DFT results

We ran r²SCAN + defect scattering theory on the rearranged defect that replaces one Ti with B in titanium monosilicide in Pnma (remark: not checked against measurements; only the initial slope, as a whole at.% may add far less; less reliable, as a host atom has left its site) and found that its Tr(Δρ_0)/(3c) (c → 0) is 68.8 μΩ cm per at.%, its a-axis residual resistivity per atomic percent in the dilute limit is 71.3 μΩ cm per at.%, its dilute-limit defect resistivity per at.% for current along b is 66.0 μΩ cm per at.% and its dilute-limit defect resistivity per at.% for current along c is 69.0 μΩ cm per at.%.
We ran DFT (r2SCAN) on a free-standing 0.42 nm thick (110) film of AuAl2 in Fm-3m (2 atomic layers, 300 K, current along [1-10]) (remark: not checked against measurements) and found that its Sharvin conductance per unit width with E_F shifted by -0.2 eV is 3.75 G₀/nm, its Sharvin conductance per unit width with E_F shifted by -0.1 eV is 3.54 G₀/nm, its Sharvin conductance per unit width with E_F shifted by +0.1 eV is 3.22 G₀/nm and its Sharvin conductance per unit width with E_F shifted by +0.2 eV is 3.52 G₀/nm.
We ran r²SCAN+rVV10//rev-vdW-DF2 on the reaction PH3* → PH2* + H* on Rh(100) (remark: not checked against measurements) and found that its ΔE of reaction with adsorbates at infinite separation is -1.06 eV.
When He_i at the (0001) quadruple Shockley-type stacking fault (4,4) in carborundum in P63mc (4H polytype, Zhdanov notation read towards the Si face, charge state 0) is calculated with r²SCAN (VASP), the net Bader charge of He on the most stable site near the fault center is -0.1 e and the shortest He-Si distance on the lowest site near the fault's middle is 2.010 angstrom.
When SiCl2(ads) → SiCl(ads) + Cl(ads) on Mo3Si(110) (Si termination, C precoverage 8.9 nm⁻²) (1.35 nm² of surface per periodic cell) is calculated with harmonic transition-state theory on optB88-vdW//rev-vdW-DF2 (remark: the same calculation in rev-vdW-DF2 missed its lab check on clean surfaces' barriers; the surface itself rearranges; an adsorbed state may be short-lived; the saddle has no imaginary mode on a rigid slab; may include a further rebuilding of the surface), the log10 of the forward rate constant in s⁻¹ at 200 °C is 8.9, the log10 of the forward rate constant in s⁻¹ at 300 °C is 9.6 and the log10 of the forward rate constant in s⁻¹ at 400 °C is 10.1.
We ran RPBE//r²SCAN+rVV10 on the reaction NH2(surface) + HBr(g) → Br(surface) + NH3(g) on AlN(10-10), with one NH2 on each top Al and one H on each top N, after replacing 6.5 NH2 per nm² by Br (0.93 nm² cell) (remark: not checked against measurements) and found that its average reaction energy from zero to this coverage is -0.52 eV and its mean energy of reaction for raising the coverage from 4.3 per nm² to this value is -0.02 eV.
We ran r²SCAN+rVV10 on the etch step (*Ge)2(*GeCl)SiCl + Cl(g) → (*Ge)(*GeCl)SiCl2 + *Ge• (Cl• breaking the Si-Ge back bond, from the Si side) on Si0.5Ge0.5(100)-2×1 capped with one Cl per dimer atom (1.22 nm² cell, Si site starting with one 2.04 Å bond to Cl and 2.38, 2.39 and 2.46 Å bonds to Ge) (remark: not checked against measurements; one random arrangement of the alloy; without the halogen atom's spin-orbit coupling) and found that its adsorption energy before reaction (negative if bound) is -0.31 eV.
When the gas-phase protolysis SiH(N(CH3)2)(OH)2 + H2O → Si(N(CH3)2)(OH)3 + H2 is calculated with transition-state theory with Eckart tunneling on PBE0-D3(BJ)//ωB97X-D3(BJ) (remark: the same calculation in ωB97M-V missed its lab check on rates), the log₁₀ of the second-order rate constant (cm³ molecule⁻¹ s⁻¹) in the infinite-pressure limit at 100 °C is -30.5, the log₁₀ of the second-order rate constant (cm³ molecule⁻¹ s⁻¹) in the infinite-pressure limit at 200 °C is -27.2, the log₁₀ of the second-order rate constant (cm³ molecule⁻¹ s⁻¹) in the infinite-pressure limit at 300 °C is -25.0 and the log₁₀ of the second-order rate constant (cm³ molecule⁻¹ s⁻¹) in the infinite-pressure limit at 400 °C is -23.4.
When CaAg2 in Imma is calculated with DFT (PBEsol) (remark: not checked against measurements), the a-axis Drude plasma energy squared is 33.7 eV², the bb component of the squared intraband plasma frequency, (ħω_p,bb)² is 22.4 eV² and the cc component of the squared intraband plasma frequency, (ħω_p,cc)² is 24.7 eV².
When a surface O atom (bonded to 2 La, and to C of the adsorbate; 1.2 Å above the adsorbate-free surface's top heavy atom) beside reacted hexafluorobutadiene (split into 3 × F (on La) and C4F3 (on La and O)) on bare h-La2O3(0001) (adsorbate coverage of 0.83 per nm²) is calculated with r²SCAN ΔSCF on r²SCAN+rVV10 geometries (remark: its lab check passed, but had no case like this; other products may be lower; a little less sure, as it converged slowly), the BE(O 1s) relative to E_vac of the surface prior to adsorption (single-line experimental calibration) is 536.73 eV.
When B_i in nickel in Fm-3m (FM, lowest-energy site, B coordinated by 6 Ni) is calculated with RPBE, the B Bader charge is -0.09 e, the B Bader volume is 6.4 Å3, the B site moment, m(B) is 0.03 μB and the total magnetic moment difference M_defect − M_perfect is -2.3 μB.
When an O atom (neighbours Zn at 1.89 Å (which has 3 O), Zn at 1.91 Å (3 O), Zn at 1.95 Å (4 O), Zn at 2.13 Å (4 O); 2.73 Å from the defect) at an O vacancy (charge +2; the missing O was bonded to 1 Ga and 2 Zn; nearest metals Ga at 2.3 Å, Zn at 2.4 Å, Zn at 2.9 Å, Ga at 2.9 Å and Ga at 3.1 Å) in amorphous Ga-Zn oxide (Ga:Zn = 1:1) is calculated with HSE06 on r²SCAN geometries (remark: such values missed their lab check; a learned potential made the glass; the sign means little, as η is near 1), the ¹⁷O C_Q is 2.48 MHz and the asymmetry parameter η of the electric field gradient tensor is 0.94.
We ran rev-vdW-DF2 on AlH adsorbed on the (100) facet of NiAl with Al as the terminating layer and found that its shortest Al-Al bond length at the adsorbate/surface interface is 2.68 angstrom and its length of the Al–H bond in the adsorbed state is 1.60 angstrom.
We ran DFT (r2SCAN) on an O atom (bonded to 2 In and 2 Zn; 3.17 Å from the defect) at an O vacancy holding one H (charge +1; as H on metal; the missing O was bonded to 2 In and 2 Zn; nearest metals Zn at 2.0 Å, In at 2.2 Å, Zn at 2.3 Å, In at 2.4 Å and In at 2.8 Å) in amorphous In-Zn oxide (In:Zn = 1:5) (remark: not checked against measurements; a learned potential made the glass; without the cell's charged background, about 0.2 eV higher per unit of positive charge; with the core hole its sign may differ) and found that its O 1s XPS binding energy shift (initial-state approximation) referenced to the mean of all O sites in the defect-free film is 0.04 eV and its O 1s binding energy shift in the initial-state approximation, relative to the same atom without the defect is 0.23 eV.
When Mg_B in boron nitride in F-43m (charge +1, spin 1, about C3v symmetry, nucleus: N with 3 B at 1.51 to 1.53 Å and 1 Mg at 1.85 Å, with the most spin, mean of 3 alike) is calculated with hybrid DFT (HSE06) (remark: probably depends on the cell's size), the smallest-magnitude principal value of the ¹⁴N hyperfine tensor is -1.91 MHz, the intermediate-magnitude principal value of the ¹⁴N hyperfine tensor is -2.55 MHz, the ¹⁴N HFC tensor principal value of greatest magnitude is 23.0 MHz and the core-polarization contribution to the ¹⁴N isotropic hyperfine coupling constant is -8.69 MHz.
When the reaction H* → H(g) (desorption of a radical) at a surface Al atom on otherwise clean AlSb(110) (a neighbouring Sb bears nothing, 1.61 nm² cell) is calculated with rev-vdW-DF2//r²SCAN+rVV10 (remark: not checked against measurements), the reaction energy for desorption is 1.97 eV.